Computed values

Crystal; System; Method; Remark; ΔE_ads (negative for stable adsorption) [eV]
(CH₃)₃CNH₂ on the (110) surface of molybdenum precovered with 1.7 C₆H₆ species per nm²; 1.75 nm² cell; RPBE//rev-vdW-DF2; the same calculation in rev-vdW-DF2 missed its lab check on clean surfaces; 0.01